According to SCAN+rVV10, ZrTiTa12W2 (Fm-3, no. 202) has a DOS within ~0.4 eV of EF of 0.979 states/eV per atom.
According to WC, Ta4ReWMnCr (Pmm2, no. 25) has a DOS within ~0.4 eV of EF of 0.588 states/eV per atom.
At the AM05 level, Sr2Cu2O5 (Pbam, no. 55) (uniaxially strained by -3% along [001], zero transverse strain) shows a DOS within ~0.4 eV of EF of 0.512 states/eV per atom.
According to DFT-PBEsol, Zr4Ni4LiAg (P4/m, no. 83) has a DOS within ~0.4 eV of EF of 0.758 states/eV per atom.